Computed values

HfO2 on InGaZnO4 (both amorphous), O atom (bonded to 2 Ga at 1.84 to 1.88 Å and 1 In at 2.07 Å; 4.5 Å from the defect's centre; 4.3 Å into the amorphous InGaZnO4 from the other interface) at an O vacancy (charge +2; 6.5 Å into the amorphous InGaZnO4 from the interface) in a stack by HSE06 (remark: one small model of the interface) -> q_IAO(O) in the ground state -0.83 e
Al2O3 on In3GaZn2O8 (both amorphous), O atom (bonded to 2 Ga at 1.89 Å and 1 In at 2.15 Å; 4.5 Å from the defect's centre; 1.1 Å into the amorphous In3GaZn2O8 from the interface) at an O vacancy (charge +2; 1.1 Å into the amorphous In3GaZn2O8 from the interface) in a stack by HSE06 (remark: one small model of the interface; includes a wider rearrangement of the stack) -> q_IAO(O) in the ground state -0.78 e
SiO2-on-silicon system with (001) substrate orientation, O atom (bonded to 2 Si at 1.61 to 1.65 Å with an angle of 153°; 3.5 Å from the defect's centre; 0.4 Å into the amorphous SiO2 from the interface) at a Si dangling bond (backed by three Si) (charge 0; spin moment 1 μB; 0.8 Å into the Si from the interface) in a stack by HSE06 (remark: one small model of the interface) -> q_IAO(O) in the ground state -0.90 e
monoclinic HfO2(001) on amorphous SiO2, O atom (bonded to 4 Hf at 2.11 to 2.36 Å; 2.3 Å from the defect's centre; 5.2 Å into the monoclinic HfO2 from the interface) at an O vacancy (charge +1; spin moment 1 μB; 5.9 Å into the monoclinic HfO2 from the interface) in a stack by HSE06 (remark: one small model of the interface) -> q_IAO(O) in the ground state -0.78 e
SiO2/Si0.5Ge0.5(001) strained to Si, O atom (bonded to 2 Si at 1.62 to 1.64 Å with an angle of 132°; 3.1 Å from the defect's centre; 2.9 Å into the amorphous SiO2 from the interface) at an O vacancy (charge 0; 0.2 Å into the Si0.5Ge0.5 from the interface) in a stack by HSE06 (remark: one small model of the interface; the alloy is an ordered stand-in) -> q_IAO(O) in the ground state -0.92 e
Al2O3 on Ga-terminated GaAs(001), O atom (bonded to 2 Ga at 1.85 to 1.90 Å and 1 Al at 1.89 Å; 1.9 Å from the defect's centre; 0.1 Å into the amorphous Al2O3 from the interface) at a Ga dangling bond (backed by two As and one O) (charge +1; 1.1 Å into the GaAs from the interface) in a stack by HSE06 (remark: one small model of the interface) -> q_IAO(O) in the ground state -0.77 e
HfO2/SiO2/Si0.75Ge0.25(001) (channel strained to Si), O atom (bonded to 2 Si at 1.66 Å with an angle of 162°; 3.0 Å from the defect's centre; 2.7 Å into the amorphous SiO2 from the SiO2/HfO2 interface nearest the channel's lower face) at a Si dangling bond (backed by two Ge and one Si) with added OH (charge 0; 0.3 Å into the amorphous SiO2 from the Si0.75Ge0.25/SiO2 interface at the channel's lower face) in a stack by HSE06 (remark: one small model of the interface; the alloy is an ordered stand-in) -> q_IAO(O) in the ground state -0.89 e